With rev-vdW-DF2, we obtain for Al(N(CH3)2)2(acac) adsorbed on Al/Cu-terminated θ-CuAl2(101) (acac: acetylacetonate) a longest Al–N bond in the adsorbed species of 2.10 Å and a longest C–N bond in the adsorbed species of 1.49 Å.